Compound & Space group & System & Method & Remark & Result \\
\hline
4H-SiC & P63mc & W on Si's site, 4H polytype, quasi-cubic (k) Si site, charge +2, no free-carrier scattering, 1e20 defects/cm³ & HSE06 (partly with r2SCAN force constants) + T-matrix and Boltzmann transport & the same calculation in r2SCAN missed its lab check on dopants that give free carriers; the defect's scattering is probably a little low; from a small supercell, whose images affect the defect strongly & mean phonon-defect scattering rate (2 THz) 3.9 ns⁻¹; mean phonon-defect scattering rate (3 THz) 61 ns⁻¹; mean phonon-defect scattering rate (4 THz) 620 ns⁻¹; mean phonon-defect scattering rate (6 THz) 140 ns⁻¹; mean phonon-defect scattering rate (8 THz) 89 ns⁻¹; mean phonon-defect scattering rate (12 THz) 93 ns⁻¹ \\
beta-Ga2O3 & C2/m & Sb on Ga's site, octahedral Ga site, neutral, 1e20 defects/cm³ & r2SCAN + T-matrix and Boltzmann transport & this method missed its lab check; the longest shear waves are probably too slow & mean phonon-defect scattering rate (1 THz) 2.2 ns⁻¹ \\